diamond-cubic Ge in Fd-3m, vacancy of Ge next to interstitial H, at the measured lattice, charge -1, atom: Ge with 3 Ge at 2.48 to 2.51 Å, 2.0 Å from the defect by PBEsol ΔSCF on r2SCAN geometries (remark: such values missed their lab check; the ground state's spin is unsure; one k-point can split like atoms by about 0.3 eV) => core-level Ge 2p binding-energy shift (relative to the perfect crystal) -0.83 eV